First-principles data

Task: estimate the r2SCAN+rVV10 result for an m-ZrO2 (-111) slab in vacuum (P21/c, 5 cation layers) (with 2 × (O replaced by NH) on each face per 44 Å² cell) (remark: not checked against measurements).
Answer: percent change in the distance between cation planes 1 and 2 with respect to the bulk (counting inward from each surface and averaging the two) -0.8 % and percent change in the distance between cation planes 2 and 3 with respect to the bulk (counting inward from each surface and averaging the two) 0.5 %